First-principles data

- Ir3Ge7-type Mo$_{3}$Sb$_{7}$, uniaxial strain ε = -2% along [001]: r²SCAN D(E) averaged from about 0.4 eV below to about 0.4 eV above E$_{F}$ 0.792 states/eV per atom, energy relative to the unstrained structure 3.798 meV per atom, σ$_{uniaxial}$ (tensile > 0) -2.662 GPa
- monoclinic Ca1 Ge2 O8 Pb3 in C2, uniaxial strain ε = +0.5% along [010]: LDA calculated electronic band gap 2.90 eV
- MnFe in P-6m2, P-6m2 order with 56% unlike pairs: r²SCAN cell volume per atom 10.2 Å³ per atom
- monoclinic Hg2 Mn4 Se1 Te5 in Cm, in the Cd$_{4}$Hg$_{2}$SeTe$_{5}$ lattice: r²SCAN mean NN distance 2.767 Å, ⟨d⟩ from the Mn site to its 4 NNs 2.789 Å
- cubic Ba1 Cs1 P1 in F-43m: GGA-PBEsol (remark: doubtful) total (electronic + ionic) dielectric constant 13.4
- In2Ge2O5 in P-3m1: r2SCAN+rVV10 formation energy from the elements -1.21 eV/atom
- orthorhombic Cl2 Li1 O4 Sb3 in Amm2: GGA-PBEsol softest optical mode frequency at q = 0 (negative if unstable) 84.28 1/cm, average high-frequency dielectric constant 5.817, zero-frequency electronic refractive index (directional average) 2.412
- WMoO6 in R3m, -1% biaxial strain in the (0001) plane: vdW-DF-C09 electron effective mass 0.79 m0
- rhombohedral Al1 B2 Ga2 P5 in R3m, uniaxial strain ε = -1% along [0001]: r²SCAN mean transverse normal strain 0.200 %
- trigonal As1 Ca1 Cd2 Sb1 in P3m1: r2SCANh cell volume per atom 26.4 Å³ per atom
- trigonal Cu2 Ge1 Sb2 Sr1 in P-3m1, (0001)-plane biaxial strain: -2%: GGA-PBEsol D(E) averaged from about 0.2 eV below to about 0.2 eV above E$_{F}$ 0.120 states/eV per atom, energy relative to the unstrained structure 6.784 meV per atom, average in-plane normal stress (+ tensile, − compressive) -2.550 GPa
- trigonal Pb2 S1 Se3 Zn2 in P3m1: HSE density 5.771 g/cm³, mean NN distance 2.568 Å, unit cell dimension a 4.022 Å, lattice parameter c 16.72 Å, ⟨d⟩ from the Zn site to its 4 NNs 2.466 Å